Simulation summary

r²SCAN on r²SCAN+rVV10 geometries run on pristine am-Al2O3 surface, O atom (in C2H3O2; bonded to C; accepting an H bond from O) of reacted acetic acid (split into C2H3O2 (on Al) and H (on O)), at a coverage of 0.90/nm² (remark: one small patch, and a learned potential made the glass; other products may be lower) finished: initial-state Bader charge of O (no core hole) = -1.22 e, q_Bader(O) with the core hole (hole charge included) = -0.68 e, Bader electrons gained by the adsorbate upon core-hole creation (overestimates the charge transfer) = 0.12